AsTaO₄ (space group P-4m2); PBEsol (remark: doubtful); hole mass (harmonic mean over directions): 0.832 m_e
Nb5VRhNi (space group Pmm2); PET-OMat-S (machine-learned potential); formation energy: -0.15 eV/atom
TaRuFe₂ (space group P4/mmm); revTPSS; magnetic moment: 0.70 μB/atom
BaSrNH (space group Cm), +2% biaxial strain parallel to (010); r²SCAN; energy relative to the unstrained cell: 3.432 meV/atom; mean in-plane stress, positive in tension: 1.418 GPa
TlICl₆ (space group R-3m); r²SCAN; electron effective mass: 0.61 m_e
CoNiIn₁₂ (space group I4/mmm), -0.75% biaxial strain parallel to (110); PET-OMat-S (machine-learned potential); volume: 24.0 Å³/atom
NiCl₃ (space group R-3); LDA+U; largest spin moment on one atom: 1.194 μB
Ga₂In₂P₃As (space group I-4m2); HSE06; density: 4.718 g/cm³; mean distance to the nearest neighbour: 2.442 Å; lattice constant a: 8.116 Å; lattice constant c: 11.48 Å
CO₂ (space group Pnma), at 4 GPa; HSE06+D3 (remark: doubtful: two programs disagree under rVV10); lowest optical phonon at the zone centre (negative if imaginary): 66.58 cm⁻¹
Sr2Ir4InGe3 (space group P-4m2); r²SCAN+SOC; density of states within about 0.2 eV of the Fermi level: 0.450 states/eV per atom
Rh3Ni7 (space group C2/m), +2% biaxial strain in the (100) plane; PBEsol; volume: 11.8 Å³/atom
Sc₂Ti₆N (space group Fm-3m), +1.5% [001] uniaxial strain; r²SCAN; density: 4.269 g/cm³; mean distance to the nearest neighbour: 2.333 Å; shortest distance from Ti to its first shell of neighbours: 2.140 Å; longest distance from Ti to its first shell of neighbours: 2.177 Å; mean transverse strain: -0.626 %
Zr₃ZnP (space group Cmcm); PET-MAD-S 1.6 (machine-learned potential) (remark: doubtful: it relaxed to a cell whose proportions differ from the given one's by over 8%); formation energy: -0.75 eV/atom
BaIn₂O₄ (space group P2₁/m), +0.8% biaxial strain parallel to (100); SevenNet-0 (machine-learned potential); energy relative to the unstrained cell: 1.098 meV/atom; mean in-plane stress, positive in tension: 1.327 GPa
RuFe₂AlC (space group P4/mmm), spin spiral, turn angle 120°; PBEsol; magnetic moment: 0.00 μB/atom
Ga₂Sb₂NP₃ (space group P3m1), fixed Ga₂Al₂NP₃ cell; HSE06; density of states within about 0.2 eV of the Fermi level: 0.216 states/eV per atom